Within optB88-vdW//rev-vdW-DF2, the reaction MoH2Cp2* → MoHCp2* + H* on Mo(110) precovered with 4.6 NH per nm² (1.75 nm² cell) (remark: the same calculation in rev-vdW-DF2 missed its lab check on clean surfaces' barriers; the clean surface's value is doubtful) is found to have a ΔΔE_TS (covered − clean, each vs. gas phase) of 0.51 eV. Within optB88-vdW//rev-vdW-DF2, the reaction Ru(cyclo[CCHCHCHCHCH])(chd)* → Ru(chd)* + cyclo[CCHCHCHCHCH]* on Ru(0001) precovered with 7.5 CO per nm² (1.59 nm² cell, chd: 1,3-cyclohexadiene) (remark: the same calculation in rev-vdW-DF2 missed its lab check on clean surfaces' barriers; the clean surface's cell may differ in width) is found to have a ΔΔE_TS (covered − clean, each vs. gas phase) of 0.78 eV.